DFT results

An As_O center in monoclinic zirconium(IV) oxide in P2₁/c (threefold-coordinated O site, charge state +5, As relaxed off-site into an interstitial–vacancy-like configuration, free-carrier scattering neglected, defect concentration 1×10²⁰ cm⁻³) was studied in PBEsol (partly with r2SCAN force constants) + T-matrix and Boltzmann transport (remark: the same calculation in r2SCAN missed its lab check on dopants that give free carriers; the defect's scattering is probably a little low; the host's anharmonic force constants fit less well than usual), where its mean phonon-defect scattering rate from the force-constant change alone (1.5 THz) equals 20 ns⁻¹, its mean phonon-defect scattering rate from the force-constant change alone (2 THz) equals 120 ns⁻¹, its mean phonon-defect scattering rate from the force-constant change alone (3 THz) equals 220 ns⁻¹, its mean phonon-defect scattering rate from the force-constant change alone (4 THz) equals 260 ns⁻¹, its mean phonon-defect scattering rate from the force-constant change alone (6 THz) equals 310 ns⁻¹ and its mean phonon-defect scattering rate from the force-constant change alone (8 THz) equals 310 ns⁻¹.
the gas-phase addition MoO2(acac)2 + BH3 → MoH(O)(BH2O)(acac)2 (acac: acetylacetonate) was studied in ωB97M-V//ωB97X-D3(BJ) (remark: not checked against measurements), where its reaction enthalpy at 298 K equals -68.3 kJ/mol, its Gibbs energy of reaction at 100 °C and 1 bar equals -13.7 kJ/mol, its Gibbs energy of reaction at 200 °C and 1 bar equals 1.3 kJ/mol, its Gibbs energy of reaction at 300 °C and 1 bar equals 16.3 kJ/mol and its Gibbs energy of reaction at 400 °C and 1 bar equals 31.1 kJ/mol.
The recoil ejection of GaCl from the surface of reconstructed OH-terminated amorphous InGaZnO₄ after addition of HCl at 1.7 per nm² (center-of-mass impulse on GaCl along the outward normal, with its Ga atom 1.71 Å below the highest atom and 3 Ga-O bonds to the substrate, cell area 1.16 nm², T = 0 K) was studied in HSE06 on r2SCAN geometries (remark: not checked against measurements; a learned potential made the glass), where its frozen-atom removal energy (to take neutral GaCl far away with every atom frozen) equals 8.64 eV.
Within r2SCAN+rVV10, the band of the symmetric Mo-C stretch of C bonded to Co, three Mo and O (mixed with the skeletal bend at C bonded to Co, three Mo and O; one mode per cell) at the reacting site after the step CoCp(CO)2 → Co(C5H5)(CO)* + CO* on Mo(110) (clean) (1.1 nm² surface cell) (remark: such values missed their lab check in r2SCAN+rVV10; the product may have lower forms) is found to have a harmonic wavenumber of 603 cm-1 and a harmonic wavenumber with D in place of H of 599 cm-1.
an adlayer of atomic Br on Al-terminated D023-ZrAl3(110) (1.47 nm² cell) was studied in rev-vdW-DF2, where its work function (9.5 per nm²) equals 4.92 eV, its mean Bader charge per adsorbate (9.5 per nm²) equals -0.74 e, its work function (10.2 per nm²) equals 4.77 eV and its mean Bader charge per adsorbate (10.2 per nm²) equals -0.75 e.
Within rev-vdW-DF2, the reaction Al(CH3CH(CH2)CH3)(dmap)* → Al(CH3CH(CH2)CH3)* + dmap* on Al-terminated Ni2Al3(10-11) (dmap: 1-dimethylamino-2-propoxide) (remark: DFT didn't follow the whole path) is found to have a Al-O distance in the transition state (breaking bond) of 3.31 Å, a magnitude of the transition state's imaginary frequency (rigid slab) of 180 cm-1 and a zero-point correction to the forward barrier of -0.04 eV.
Within ωB97M-V with measured sublimation enthalpies, the reaction Pt(acac)2(g) + 6 H2O(g) → Pt(s) + 10 CO(g) + 13 H2(g) (acac: acetylacetonate) (remark: this method missed its lab check) is found to have a reaction enthalpy at 298 K of 10.13 eV.
Within r2SCAN+rVV10, α-In₂Se₃-prototype In₂S₃ bilayer (top layer fourfold side down, bottom layer fourfold side up) sliding from AcBbA BcCaB to AcBbA CaAbC (+2% equibiaxial strain, bottom-up stacking notation, uppercase anions) (remark: this method missed its lab check; a layer's own planes slip at some shifts, so it may keep its form only by symmetry) is found to have a width of a shear domain wall (Frenkel-Kontorova model) of 3.25 nm.